## tetragonal YLiO2 (space group #141)
mBEEF results
remark: doubtful
hole mass (harmonic mean over directions): 0.992 m_e